{"compound": "Si", "system": "complex formed by substitutional Sb and N at an interstitial site (Sb_Si–N_i), N↑ − N↓ equivalent to 1 μB at q = +1 and 0 μB at q = 0", "method": "DD-r2SCAN", "remark": "such values missed their lab check", "energy released on relaxing charge state +1 from the equilibrium geometry of charge state 0 to its own [eV]": 0.37, "Huang–Rhys factor S for relaxation in charge state +1 from the geometry of charge state 0": 32, "energy of the effective phonon mode at charge +1, 1D configuration coordinate for the +1/0 transition [meV]": 12, "energy released on relaxing charge state 0 from the equilibrium geometry of charge state +1 to its own [eV]": 0.49, "Huang–Rhys factor S for relaxation in charge state 0 from the geometry of charge state +1": 21, "energy of the effective phonon mode at charge 0, 1D configuration coordinate for the +1/0 transition [meV]": 24}
{"compound": "baddeleyite-type HfO2", "system": "Ti at an interstitial site (Ti_i), N↑ − N↓ equivalent to 1 μB at q = +3 and 0 μB at q = +2", "method": "HISS", "remark": "the spin is unsure; a lower electronic state was found; such values missed their lab check", "energy released on relaxing charge state +3 from the equilibrium geometry of charge state +2 to its own [eV]": 1.04, "Huang–Rhys factor S for relaxation in charge state +3 from the geometry of charge state +2": 29, "energy of the effective phonon mode at charge +3, 1D configuration coordinate for the +3/+2 transition [meV]": 29, "energy released on relaxing charge state +2 from the equilibrium geometry of charge state +3 to its own [eV]": 1.08, "Huang–Rhys factor S for relaxation in charge state +2 from the geometry of charge state +3": 31, "energy of the effective phonon mode at charge +2, 1D configuration coordinate for the +3/+2 transition [meV]": 29}
{"compound": "Ga1 In1 O4 Zn1", "space_group": "#10", "system": "substitutional vanadium impurity at the Ga site, no cation disorder, net spin moment per supercell 0 μB in charge state +2 and 1 μB in charge state +1", "method": "DD-r2SCAN", "remark": "such values missed their lab check", "energy released on relaxing charge state +2 from the equilibrium geometry of charge state +1 to its own [eV]": 1.18, "Huang–Rhys factor S for relaxation in charge state +2 from the geometry of charge state +1": 28, "energy of the effective phonon mode at charge +2, 1D configuration coordinate for the +2/+1 transition [meV]": 37, "energy released on relaxing charge state +1 from the equilibrium geometry of charge state +2 to its own [eV]": 1.30, "Huang–Rhys factor S for relaxation in charge state +1 from the geometry of charge state +2": 33, "energy of the effective phonon mode at charge +1, 1D configuration coordinate for the +2/+1 transition [meV]": 35}
{"compound": "α-quartz SiO2", "system": "Fe at an interstitial site (Fe_i), net magnetization 3 μB (q = +1), 4 μB (q = 0), metastable geometry for q = +1", "method": "HSE06", "remark": "from an extrapolated curve; such values missed their lab check", "energy released on relaxing charge state 0 from the equilibrium geometry of charge state +1 to its own [eV]": 2.63}
{"compound": "β-Si3N4", "system": "substitutional Sb impurity at the Si site (Sb_Si), net magnetization 1 μB (q = 0), 0 μB (q = -1), metastable geometry for q = 0", "method": "HISS", "remark": "it has rearranged away from the named sites; one charge is never the lowest (negative U); such values missed their lab check", "energy released on relaxing charge state 0 from the equilibrium geometry of charge state -1 to its own [eV]": 0.99, "Huang–Rhys factor S for relaxation in charge state 0 from the geometry of charge state -1": 13, "energy of the effective phonon mode at charge 0, 1D configuration coordinate for the 0/-1 transition [meV]": 71, "energy released on relaxing charge state -1 from the equilibrium geometry of charge state 0 to its own [eV]": 1.04, "Huang–Rhys factor S for relaxation in charge state -1 from the geometry of charge state 0": 12, "energy of the effective phonon mode at charge -1, 1D configuration coordinate for the 0/-1 transition [meV]": 79}
{"compound": "4H-SiC", "space_group": "#186", "system": "Mo at an interstitial site (Mo_i), N↑ − N↓ equivalent to 1 μB at q = +1 and 0 μB at q = 0", "method": "HSE06", "remark": "such values missed their lab check", "energy released on relaxing charge state +1 from the equilibrium geometry of charge state 0 to its own [eV]": 0.40, "Huang–Rhys factor S for relaxation in charge state +1 from the geometry of charge state 0": 7.6, "energy of the effective phonon mode at charge +1, 1D configuration coordinate for the +1/0 transition [meV]": 45, "energy released on relaxing charge state 0 from the equilibrium geometry of charge state +1 to its own [eV]": 0.36, "Huang–Rhys factor S for relaxation in charge state 0 from the geometry of charge state +1": 6.6, "energy of the effective phonon mode at charge 0, 1D configuration coordinate for the +1/0 transition [meV]": 47}
{"compound": "monoclinic ZrO2", "space_group": "#14", "system": "substitutional Ru impurity at the Zr site (Ru_Zr), N↑ − N↓ equivalent to 3 μB at q = +1 and 2 μB at q = 0", "method": "HISS", "remark": "such values missed their lab check", "energy released on relaxing charge state +1 from the equilibrium geometry of charge state 0 to its own [eV]": 0.89, "Huang–Rhys factor S for relaxation in charge state +1 from the geometry of charge state 0": 16, "energy of the effective phonon mode at charge +1, 1D configuration coordinate for the +1/0 transition [meV]": 49, "energy released on relaxing charge state 0 from the equilibrium geometry of charge state +1 to its own [eV]": 0.94, "Huang–Rhys factor S for relaxation in charge state 0 from the geometry of charge state +1": 17, "energy of the effective phonon mode at charge 0, 1D configuration coordinate for the +1/0 transition [meV]": 50}
{"compound": "alpha-Al2O3", "space_group": "R-3c", "system": "Y on Al's site, net spin 1 μB at charge +1 and 0 μB at charge 0", "method": "HISS", "remark": "from an extrapolated curve; such values missed their lab check", "energy released on relaxing charge state +1 from the equilibrium geometry of charge state 0 to its own [eV]": 1.57, "Huang–Rhys factor S for relaxation in charge state +1 from the geometry of charge state 0": 27}
{"compound": "monoclinic Ga2O3", "system": "substitutional Te impurity at the O site (Te_O), O site, CN = 3 (Ga), d_avg = 1.91 Å, M = 0 μB (q = +6), 1 μB (q = +5), metastable at q = +6", "method": "DD-r2SCAN", "remark": "it has rearranged away from the named sites; the same atoms are lower as another defect; one charge is never the lowest (negative U); an unsure charge correction; such values missed their lab check", "energy released on relaxing charge state +6 from the equilibrium geometry of charge state +5 to its own [eV]": 2.06, "Huang–Rhys factor S for relaxation in charge state +6 from the geometry of charge state +5": 44, "energy of the effective phonon mode at charge +6, 1D configuration coordinate for the +6/+5 transition [meV]": 44, "energy released on relaxing charge state +5 from the equilibrium geometry of charge state +6 to its own [eV]": 1.77, "Huang–Rhys factor S for relaxation in charge state +5 from the geometry of charge state +6": 51, "energy of the effective phonon mode at charge +5, 1D configuration coordinate for the +6/+5 transition [meV]": 31}
{"compound": "cubic diamond (C)", "system": "substitutional Hf (Hf_C), N↑ − N↓ equivalent to 0 μB at q = 0 and 1 μB at q = -1", "method": "HSE06", "remark": "such values missed their lab check", "energy released on relaxing charge state 0 from the equilibrium geometry of charge state -1 to its own [eV]": 0.05, "Huang–Rhys factor S for relaxation in charge state 0 from the geometry of charge state -1": 2.7, "energy of the effective phonon mode at charge 0, 1D configuration coordinate for the 0/-1 transition [meV]": 19, "energy released on relaxing charge state -1 from the equilibrium geometry of charge state 0 to its own [eV]": 0.64, "Huang–Rhys factor S for relaxation in charge state -1 from the geometry of charge state 0": 35, "energy of the effective phonon mode at charge -1, 1D configuration coordinate for the 0/-1 transition [meV]": 18}
{"compound": "Ge", "system": "substitutional Cu (Cu_Ge), N↑ − N↓ equivalent to 1 μB at q = -2 and 0 μB at q = -3", "method": "r2SCAN", "remark": "one charge would lose its carrier to a band; such values missed their lab check", "energy released on relaxing charge state -2 from the equilibrium geometry of charge state -3 to its own [eV]": 0.03, "Huang–Rhys factor S for relaxation in charge state -2 from the geometry of charge state -3": 2.9, "energy of the effective phonon mode at charge -2, 1D configuration coordinate for the -2/-3 transition [meV]": 11, "energy released on relaxing charge state -3 from the equilibrium geometry of charge state -2 to its own [eV]": 0.05, "Huang–Rhys factor S for relaxation in charge state -3 from the geometry of charge state -2": 3.6, "energy of the effective phonon mode at charge -3, 1D configuration coordinate for the -2/-3 transition [meV]": 13}
{"compound": "Hf1 O4 Zr1", "space_group": "#7", "system": "O-site vacancy (V_O), on the O sublattice with 2 Hf and 2 Zr neighbours, average bond length 2.19 Å, total magnetization 1 μB for q = +1 and 0 μB for q = 0, in a metastable structure at q = +1", "method": "HSE06", "remark": "such values missed their lab check", "energy released on relaxing charge state +1 from the equilibrium geometry of charge state 0 to its own [eV]": 0.98, "Huang–Rhys factor S for relaxation in charge state +1 from the geometry of charge state 0": 29, "energy of the effective phonon mode at charge +1, 1D configuration coordinate for the +1/0 transition [meV]": 27, "energy released on relaxing charge state 0 from the equilibrium geometry of charge state +1 to its own [eV]": 0.95, "Huang–Rhys factor S for relaxation in charge state 0 from the geometry of charge state +1": 28, "energy of the effective phonon mode at charge 0, 1D configuration coordinate for the +1/0 transition [meV]": 28}
{"compound": "wurtzite GaN", "space_group": "P63mc", "system": "Sb on N's site, net spin 1 μB at charge +1 and 0 μB at charge 0", "method": "r2SCAN", "remark": "such values missed their lab check", "energy released on relaxing charge state +1 from the equilibrium geometry of charge state 0 to its own [eV]": 0.39, "Huang–Rhys factor S for relaxation in charge state +1 from the geometry of charge state 0": 9.0, "energy of the effective phonon mode at charge +1, 1D configuration coordinate for the +1/0 transition [meV]": 33, "energy released on relaxing charge state 0 from the equilibrium geometry of charge state +1 to its own [eV]": 0.45, "Huang–Rhys factor S for relaxation in charge state 0 from the geometry of charge state +1": 9.8, "energy of the effective phonon mode at charge 0, 1D configuration coordinate for the +1/0 transition [meV]": 37}